Simulation summary

Calculations on CoHf2Ni (space group P4/mmm) with r2SCAN meta-GGA yield a states at the Fermi level of 0.71 per eV per atom.

With r2SCAN meta-GGA, we obtain for Fe15Si (space group Pm-3m) a states at the Fermi level of 0.51 per eV per atom.

Calculations on Al3Cu2IrZr3 (space group P-62m) with r2SCAN meta-GGA yield a states at the Fermi level of 0.73 per eV per atom.

Calculations on Ba4MnO12Ta3 (space group Im-3m) with r2SCAN+U yield a states at the Fermi level of 0.17 per eV per atom.